Computed values

r2SCAN meta-GGA gives Ru interface diffusion at the Mo(110) ∥ TiN(111) CSL interface (Ti termination) (surface cell ratio 14:13, misorientation 0.8°, ε1 = 0.2% and ε2 = -2.7% in TiN) (remark: this method missed its lab check; an idealized interface) an excess energy of Ru on a substitutional site over the most favorable Ru configuration there of 0.00 eV, an E(Ru_Mo + V_Mo pair) − E(most stable Ru state there) of 2.58 eV and an energy of the Ru interstitial/interstitialcy relative to the lowest-energy Ru configuration there of 3.81 eV.